CaIrZnGa (C2/m) by r²SCAN -> bulk modulus B_0 73 GPa
Ag₂OF₂ (C2/m) by r²SCAN -> bulk modulus B_0 29 GPa
Sc₄Ni₃Pt (R3̄m) by r²SCAN -> bulk modulus B_0 124 GPa
CaMg₂Cu₂Ge₂ (R3̄m) by r²SCAN -> bulk modulus B_0 66 GPa
Ca₅GeSe₆ (C2/m) by r2SCAN+rVV10 -> bulk modulus B_0 55 GPa
antifluorite K₂PtCl₆ (Fm3̄m) by r2SCAN+rVV10 -> bulk modulus B_0 22 GPa
TiOF₂ (C222₁) by r2SCAN+rVV10 -> bulk modulus B_0 61 GPa
ScOBr (Pmmn) by r2SCAN+rVV10 -> bulk modulus B_0 39 GPa
Y₃Pt₂Si₃ (Cmcm) by r²SCAN -> bulk modulus B_0 114 GPa
BeO (Pm3̄n) by r²SCAN -> bulk modulus B_0 180 GPa; vs measured: BeO (P63mc): bulk modulus 240 GPa
RuPd₇ (Fm3̄m) by r²SCAN -> bulk modulus B_0 185 GPa
TiFeCo2 (Fm-3m) by r²SCAN -> bulk modulus B_0 180 GPa